{"formula": "CsGd4Rb3Se8", "sg": "R-3m", "xc": "PBEsol+SOC", "net magnetization [Bohr magnetons per atom]": 1.74}
{"formula": "Eu3HgSTe3", "sg": "R3m", "case": "(11-20) in-plane biaxial strain of +2%", "xc": "HSE06", "net magnetization [Bohr magnetons per atom]": 2.62}
{"formula": "Cr5NiTe8", "sg": "P2/m", "xc": "r²SCAN", "net magnetization [Bohr magnetons per atom]": 1.27}
{"formula": "CaEuFe4Si4", "sg": "Cmmm", "case": "-3% biaxial strain in (010), no Poisson relaxation", "xc": "PBEsol+SOC", "net magnetization [Bohr magnetons per atom]": 0.92}
{"formula": "CaCr2O5", "sg": "P21/m", "case": "at the lattice parameters of SrCr2O5", "xc": "PBEsol", "net magnetization [Bohr magnetons per atom]": 0.00}
{"formula": "Hf2NbO8V", "sg": "Cmm2", "xc": "LDA+U", "net magnetization [Bohr magnetons per atom]": 0.17}
{"formula": "CoIn3Ir2", "sg": "P-3m1", "xc": "MS1", "net magnetization [Bohr magnetons per atom]": 0.25}
{"formula": "SeV", "sg": "P63/mmc", "case": "(10-10) in-plane biaxial strain of -1.2%", "xc": "r²SCAN", "remark": "not the ground state", "net magnetization [Bohr magnetons per atom]": 1.49}
{"formula": "Mn2O3", "sg": "R-3", "case": "(0001) in-plane biaxial strain of -3%", "xc": "LDA", "net magnetization [Bohr magnetons per atom]": 1.59}
{"formula": "Ag5AlMn", "sg": "P4/mmm", "xc": "TM", "net magnetization [Bohr magnetons per atom]": 0.00}
{"formula": "CrHfN7Nb5", "sg": "I4mm", "xc": "OFR2", "net magnetization [Bohr magnetons per atom]": 0.21}
{"formula": "Co2HfSn", "sg": "Fm-3m", "case": "at the lattice parameters of TiCo2Sn", "xc": "PBEsol", "net magnetization [Bohr magnetons per atom]": 0.44, "measured": "unstrained Co2HfSn (L2_1, Fm-3m): saturation moment per atom 0.388 μB"}
{"formula": "AgFePt2", "sg": "P4/mmm", "xc": "LDA", "net magnetization [Bohr magnetons per atom]": 0.81}
{"formula": "Ag4Co2Ni5", "sg": "Cm", "xc": "HSE06", "net magnetization [Bohr magnetons per atom]": 0.77}
{"formula": "Pt2Ni", "sg": "P-3m1", "xc": "PBEsol", "net magnetization [Bohr magnetons per atom]": 0.45}
{"formula": "AuNi", "sg": "Pm-3m", "case": "at the lattice parameters of PdAu", "xc": "WC+SOC", "remark": "doubtful", "net magnetization [Bohr magnetons per atom]": 0.17}
{"formula": "B3Mn2", "sg": "Cmcm", "case": "magnetic ordering: ferromagnetic", "xc": "PBEsol", "net magnetization [Bohr magnetons per atom]": 0.61}
{"formula": "B2Mn", "sg": "P6/mmm", "case": "-1.2% uniaxial strain parallel to [0001]", "xc": "mTASK", "net magnetization [Bohr magnetons per atom]": 0.00, "measured": "unstrained B2Mn (P6/mmm): saturation moment per atom 0.19 μB (per Mn atom, corrected for Mn3B4 impurity)"}
{"formula": "Te2V", "sg": "Pnnm", "xc": "PBEsol", "remark": "not the ground state", "net magnetization [Bohr magnetons per atom]": 0.00}
{"formula": "FeO6Sc2Sr", "sg": "R-3", "xc": "r²SCAN+SOC", "net magnetization [Bohr magnetons per atom]": 0.20}
{"formula": "C4H14I2CoN2O6", "sg": "P21/c", "xc": "WC", "net magnetization [Bohr magnetons per atom]": 0.10}
{"formula": "Ac2CrAlO6", "sg": "P4/mmm", "xc": "r²SCAN+SOC", "remark": "not the ground state", "net magnetization [Bohr magnetons per atom]": 0.30}
{"formula": "Cu2MoNiO6", "sg": "R3", "xc": "r²SCAN", "net magnetization [Bohr magnetons per atom]": 0.40}
{"formula": "NiO4V", "sg": "Imma", "case": "(001) in-plane biaxial strain of -1.2%", "xc": "HSE06", "net magnetization [Bohr magnetons per atom]": 0.17}